r2SCAN+rVV10 run on bare W(110), reaction [CH3S]* + HfCl4 → Cl* + [CH3S]HfCl3 at a full inhibitor layer of methanethiol (bound by MeSH → CH3S* + ½ H2; 8.1 per nm²), less one molecule per cell,, 1.48 nm² cell (remark: the reference layer relaxed to a lower form) finished: Bader charge of the reacting W atom at the transition state = 0.35 e, Bader charge of the reacting S atom at the transition state = -0.52 e, Bader charge of the reacting Hf atom at the transition state = 2.39 e, Bader charge of the reacting Cl atom at the transition state = -0.66 e